Ag-Al compound Ag$_{4}$Al (Immm), under 15 GPa by r²SCAN → electronic density of states near the Fermi level (within about 0.2 eV) 0.218 states/eV per atom
Pt-Ni compound Pt$_{7}$Ni (Fm$\bar{3}$m), -1% (001) biaxial strain by optB88-vdW → electronic density of states near the Fermi level (within about 0.2 eV) 1.718 states/eV per atom, spin polarisation near the Fermi level -24.21 %, largest local spin magnetic moment μ$_{spin}$ 0.847 μB
SrAg4Sb2 (R-3m), +1% uniaxial strain along [11-20] by r2SCAN+SOC → electronic density of states near the Fermi level (within about 0.2 eV) 0.121 states/eV per atom
In-Sn compound In$_{4}$Sn (C2/m) by rev-vdW-DF2 → electronic density of states near the Fermi level (within about 0.2 eV) 0.452 states/eV per atom